Task: estimate the GGA-PBEsol result for Ca2Si3O8 (C2/m) (using the Ca2Ge3O8 cell parameters).
Answer: calculated direct gap E_g,dir 4.058 eV

Task: estimate the CAM-B3LYP+SOC result for ordered Ba0.25Ca0.75O (P4/mmm).
Answer: calculated direct gap E_g,dir 6.410 eV, G_VRH 58.87 GPa, Young's modulus (Voigt–Reuss–Hill average) 146.6 GPa, elastic stiffness constant C11 178.3 GPa, elastic stiffness constant C12 58.08 GPa and elastic stiffness constant C13 54.98 GPa

Q: What does r2SCANh give for ordered LiTa0.5Nb2.5O8 (P1)?
A: The calculated direct gap E_g,dir is 4.315 eV.

Task: estimate the HISS result for ordered Mg0.5Hg0.25Zn0.25S (P3m1) (2 GPa).
Answer: calculated direct gap E_g,dir 2.694 eV